{"formula": "Ca1 Cl2 H2 K2", "sg": "P4/mmm", "xc": "WC", "conduction-band effective mass [mₑ]": 0.82}